Computed values

When Ag2BeGeSe4 [I-4] is calculated with DFT (r2SCAN), the r2SCAN electronic dielectric constant is 8.04.

When AsBaCdF [P4/nmm] is calculated with DFT (r2SCAN), the r2SCAN electronic dielectric constant is 7.05.